First-principles data

When a Si dangling bond (backed by three Si) with added S near the interface of SiO2 on Si0.75Ge0.25(001) strained to Si (at a depth of 0.8 Å in the Si0.75Ge0.25 from interface 2) is calculated with HSE06 hybrid DFT (remark: one site in one model; one charge is only metastable; a lower structure may be missing; the passivant also bonds to other atoms; the defect moves or rebonds away from this site; a nearby site is lower; its depth differs with its charge; this method missed its lab check), the E_t − E_v (0/-1), Si0.75Ge0.25 is 1.26 eV.